Computed values

G0W0@ωB97X-D3(BJ)//ωB97X-D3(BJ) gives gaseous SbMe2(NCO) (name: (isocyanato)dimethylantimony) (remark: not checked against measurements) an electron binding energy of occupied level 2, numbered downward from the highest with degenerate levels taken together of 10.4 eV, an electron binding energy of occupied level 3, numbered downward from the highest with degenerate levels taken together of 11.4 eV, an electron binding energy of occupied level 4, numbered downward from the highest with degenerate levels taken together of 11.7 eV, an electron binding energy of occupied level 5, numbered downward from the highest with degenerate levels taken together of 13.9 eV, an electron binding energy of occupied level 6, numbered downward from the highest with degenerate levels taken together of 14.4 eV and an electron binding energy of occupied level 7, numbered downward from the highest with degenerate levels taken together of 15.0 eV. G0W0@ωB97X-D3(BJ)//ωB97X-D3(BJ) gives gaseous GaH2Br (name: bromodihydridogallium) (remark: not checked against measurements) an electron binding energy of occupied level 2, numbered downward from the highest with degenerate levels taken together of 11.0 eV, an electron binding energy of occupied level 3, numbered downward from the highest with degenerate levels taken together of 11.8 eV, an electron binding energy of occupied level 4, numbered downward from the highest with degenerate levels taken together of 12.4 eV, an electron binding energy of occupied level 5, numbered downward from the highest with degenerate levels taken together of 15.9 eV, an electron binding energy of occupied level 6, numbered downward from the highest with degenerate levels taken together of 23.9 eV and an electron binding energy of occupied level 7, numbered downward from the highest with degenerate levels taken together of 27.2 eV.